At the RPA+rSE@PBEsol//r2SCAN+rVV10 level, MoO2Cl2 adsorbed on bare anatase TiO2(101) (coverage 0.86 per nm², intact) (remark: not checked against measurements; partly dissociated, with a bond stretched by over 18%) shows an energy of adsorption, negative when adsorption is favorable of -2.16 eV.
According to optB88-vdW//rev-vdW-DF2, PF3 adsorbed on the Rh(111) surface precovered with 2.0 × 10^14 CN/cm² (periodic surface cell of 1.01 square nanometres) (remark: the same calculation in rev-vdW-DF2 missed its lab check on clean surfaces) has an Ead (negative = bound) of -1.79 eV and a ΔE_ads relative to the clean surface (positive = weaker adsorption) of 0.02 eV.
According to optB88-vdW//rev-vdW-DF2, PF3/Pt(111) (remark: the same calculation in rev-vdW-DF2 missed its lab check) has an Ead (negative = bound) of -1.72 eV and a formation energy (gas-phase references: HF, PH3, H2) of -3.26 eV.
At the r2SCAN+rVV10 level, tBuNH2 adsorbed on α-cristobalite SiO2(101) with 4.9 single silanols per nm² (molecularly adsorbed at 0.61 per nm²) (remark: this method missed its lab check) shows an energy of adsorption, negative when adsorption is favorable of -0.99 eV.
At the ωB97M-V//r2SCAN+rVV10 level, Si(OEt)4 adsorbed on a free monolayer of MoS2 (molecularly adsorbed at 0.72 per nm²) (remark: not checked against measurements) shows an energy of adsorption, negative when adsorption is favorable of -0.89 eV.
At the RPBE-D3//r2SCAN+rVV10 level, B2H6 on H-terminated Si(111), all top-layer Si dangling bonds capped by H (molecularly adsorbed at 0.87 per nm²) (remark: not checked against measurements) shows an energy of adsorption, negative when adsorption is favorable of -0.18 eV.
According to ωB97M-V//r2SCAN+rVV10, CHF3 adsorbed on hydroxylated wurtzite ZnO(10-10), with 3.0 terminal OH, 3.0 bridging OH and 3.0 H2O per nm² (coverage 0.75 per nm², intact) (remark: not checked against measurements) has an energy of adsorption, negative when adsorption is favorable of -0.32 eV.
According to optB88-vdW//rev-vdW-DF2, C2H2/Mo(110) (remark: the same calculation in rev-vdW-DF2 missed its lab check) has an Ead (negative = bound) of -3.98 eV and a formation energy relative to CH4(g) and H2(g) of 0.45 eV.
At the vdW-DF2 level, Mo(CO)6 adsorbate on a clean NiSi(010) substrate, space group Pnma (No. 62, standard setting), b shortest (molecularly adsorbed at 0.89 per nm²) (remark: not checked against measurements; the thin slab distorts; the surface is metastable, as it has a lower form; at best metastable, as a reacted form is lower in r2SCAN+rVV10; a bond of the surface opens) shows an energy of adsorption, negative when adsorption is favorable of 0.22 eV.
At the rev-vdW-DF2//r2SCAN+rVV10 level, ClF3 on beta-Si3N4 (0001) having 6.0 NH2/nm² plus 6.0 NH/nm² (molecularly adsorbed at 0.67 per nm²) (remark: not checked against measurements; at best metastable, as a reacted form is lower in r2SCAN+rVV10) shows an energy of adsorption, negative when adsorption is favorable of -1.38 eV.
According to optB88-vdW//rev-vdW-DF2, C2H2 adsorbed on the (10-12) facet of NbSi2 with Si as the terminating layer (remark: the same calculation in rev-vdW-DF2 missed its lab check) has an Ead (negative = bound) of -2.61 eV and a formation energy relative to CH4(g) and H2(g) of 1.82 eV.
According to rev-vdW-DF2, IrF6 adsorbed on Ir(111) with an F precoverage of 9.7 nm⁻² (periodic surface cell of 1.03 square nanometres) (remark: this method missed its lab check on clean surfaces) has an Ead (negative = bound) of -2.22 eV and a ΔE_ads relative to the clean surface (positive = weaker adsorption) of 0.12 eV.
According to RPBE-D3//r2SCAN+rVV10, MoCl5 adsorbed on amorphous HfO2 with 6.7 OH per nm² (coverage 0.84 per nm², intact) (remark: not checked against measurements; one small patch, and a learned potential made the glass; a bond of the surface opens) has an energy of adsorption, negative when adsorption is favorable of -2.34 eV.
According to RPA@PBEsol//r2SCAN+rVV10, adsorbed H2S on hydroxylated hexagonal-phase La2O3(0001) with a hydroxyl density of 10.0 OH nm⁻² (molecularly adsorbed at 0.83 per nm²) (remark: not checked against measurements; one of several forms of this termination; the surface is metastable, as it has a lower form; at best metastable, as a reacted form is lower in r2SCAN+rVV10) has an energy of adsorption, negative when adsorption is favorable of -0.31 eV.
According to optB88-vdW//rev-vdW-DF2, CH3NH2 adsorbed on Si-terminated NiSi2(111) (remark: the same calculation in rev-vdW-DF2 missed its lab check) has an Ead (negative = bound) of -1.07 eV and a formation energy (gas-phase references: CH4, NH3, H2) of -0.04 eV.
According to RPBE, the OH adsorption complex on clean Co(0001) (molecularly adsorbed at 1.19 per nm²) (remark: the same calculation in r2SCAN+rVV10 missed its lab check) has an energy of adsorption, negative when adsorption is favorable of -3.04 eV.
At the RPA@PBEsol//r2SCAN+rVV10 level, H2S on 4H-SiC(000-1) terminated by one H atom per surface C atom (molecularly adsorbed at 1.02 per nm²) (remark: not checked against measurements) shows an energy of adsorption, negative when adsorption is favorable of -0.10 eV.
At the HSE06-D3//r2SCAN+rVV10 level, HfBr4 bound to hydroxylated monoclinic ZrO2(-111), areal density of bridging OH 4.5/nm² (molecularly adsorbed at 0.75 per nm²) (remark: not checked against measurements; a bond of the surface opens) shows an energy of adsorption, negative when adsorption is favorable of -3.98 eV.
According to rev-vdW-DF2, N/Ti-terminated TiN(100) with adsorbed cyclo-CH2CH2CH2CH2CHCH (remark: this method missed its lab check) has an Ead (negative = bound) of -0.67 eV and a formation energy relative to CH4(g) and H2(g) of 4.56 eV.
At the rev-vdW-DF2 level, Si2Cl6 adsorbed on Si-terminated hexagonal MoSi2(10-11) (remark: this method missed its lab check) shows an Ead (negative = bound) of -0.55 eV and a formation energy (gas-phase references: HCl, SiH4, H2) of -5.30 eV.
According to optB88-vdW//rev-vdW-DF2, SiCl3N(CH3)2 adsorbed on the (110) facet of Mo5Si3 with Si as the terminating layer (remark: the same calculation in rev-vdW-DF2 missed its lab check) has an Ead (negative = bound) of -0.73 eV and a formation energy w.r.t. CH4(g), NH3(g), SiH4(g), HCl(g) and H2(g) of -1.94 eV.
At the r2SCAN+rVV10 level, N2O on Ta-ended bare θ-TaN(0001) (molecularly adsorbed at 1.12 per nm²) (remark: this method missed its lab check; the surface is metastable, as it has a lower form; at best metastable, as a reacted form is lower in r2SCAN+rVV10) shows an energy of adsorption, negative when adsorption is favorable of -3.83 eV.
According to rev-vdW-DF2//r2SCAN+rVV10, ZrCp(NMe2)3 adsorbed on a free monolayer of h-BN (molecularly adsorbed at 0.74 per nm²) (remark: not checked against measurements) has an energy of adsorption, negative when adsorption is favorable of -0.63 eV.
At the optB88-vdW//rev-vdW-DF2 level, CH4 adsorbed on the Ru(0001) surface precovered with 6.9 × 10^14 CH3/cm² (periodic surface cell of 1.02 square nanometres) (remark: the same calculation in rev-vdW-DF2 missed its lab check on clean surfaces) shows an Ead (negative = bound) of -0.26 eV and a ΔE_ads relative to the clean surface (positive = weaker adsorption) of -0.10 eV.
At the r2SCAN+rVV10//rev-vdW-DF2 level, Al(CH3CH(CH2)CH3)2(EtCp) adsorbed on Al/Co-terminated CoAl(110) (remark: the same calculation in rev-vdW-DF2 missed its lab check; the program warned about an electronic state; the slab's lower magnetic state isn't used) shows an Ead (negative = bound) of -3.55 eV and an E_f [reference phases: Al(s), CH4(g), H2(g)] of 10.00 eV.
At the RPBE//rev-vdW-DF2 level, AlBrCl2 on Al-terminated γ-TiAl(110) (remark: the same calculation in rev-vdW-DF2 missed its lab check) shows an Ead (negative = bound) of -1.23 eV and an energy of formation from Al(s), HBr(g), HCl(g) and H2(g) of -4.13 eV.
According to ωB97M-V//r2SCAN+rVV10, Nb(NtBu)(NEt2)3 adsorbed on hydroxylated α-Al2O3(0001), with 15.3 bridging OH per nm² (molecularly adsorbed at 0.73 per nm²) (remark: not checked against measurements) has an energy of adsorption, negative when adsorption is favorable of -1.38 eV.
According to HSE06-D3//r2SCAN+rVV10, TiCl4 adsorbed on GaN(0001), with OH on three in four of the top Ga atoms and H2O on the rest (coverage 0.95 per nm², intact) (remark: not checked against measurements; partly dissociated, with a bond stretched by over 18%; the slab has an unscreened polarization field; the surface is metastable, as it has a lower form; a bond of the surface opens) has an energy of adsorption, negative when adsorption is favorable of -1.60 eV.
At the vdW-DF2 level, SiMe3(OMe) adsorbed on bare Cu(111) (coverage 1.14 per nm², intact) (remark: the same calculation in r2SCAN+rVV10 missed its lab check) shows an energy of adsorption, negative when adsorption is favorable of -0.45 eV.
At the r2SCAN+rVV10//rev-vdW-DF2 level, CH4* on Al/Sc-terminated Al3Sc(111) (remark: the same calculation in rev-vdW-DF2 missed its lab check) shows an Ead (negative = bound) of -0.20 eV.
At the optB88-vdW//rev-vdW-DF2 level, Al(N(CH3)2)2(acac) on Al/Ni-terminated NiAl(110) (acac: acetylacetonate) (remark: the same calculation in rev-vdW-DF2 missed its lab check) shows an Ead (negative = bound) of -2.23 eV and an energy of formation from Al(s), CH4(g), H2O(g), NH3(g) and H2(g) of 4.10 eV.
At the optB88-vdW//rev-vdW-DF2 level, HBr adsorbed on the (110) facet of Al3Ti with Al as the terminating layer (remark: the same calculation in rev-vdW-DF2 missed its lab check) shows an Ead (negative = bound) of -0.31 eV.